transition-state theory on rev-vdW-DF2//r2SCAN+rVV10 (no better than guessing on published processes) run on clean Ru(0001) vs. amorphous SiO2 with 4.1 OH/nm², initial uptake of (tert-butylimido)tris(dimethylamido)tantalum after the inhibitor aniline (100 Pa; a full layer wherever it stays), precursor pressure of 10 Pa (remark: this method missed its lab check on sticking probabilities; first steps on ideal surfaces, not a film's selectivity; one patch of a glass that a learned potential made; the slab has a lower form; this approach missed its lab check on selectivity; uptake on Ru(0001) is rough) finished: log10 of the uptake rate on Ru(0001) over that on SiO2 (150 °C) = -7.1, log10 of the uptake rate on Ru(0001) over that on SiO2 (250 °C) = -7.9, log10 of the uptake rate on Ru(0001) over that on SiO2 (350 °C) = -8.2